DFT results

(111) surface of silicon with every outermost atom terminated by a single chlorine atom, etch step (*Si)3SiCl + H2O(g) → (*Si)2SiCl(OH) + *SiH (H2O breaking the Si-Si back bond), in-plane cell area of 1.15 nm² / r2SCAN+rVV10 / length of the new silicon–oxygen bond in the reaction product 1.66 Å / length of the new silicon–hydrogen bond in the reaction product 1.51 Å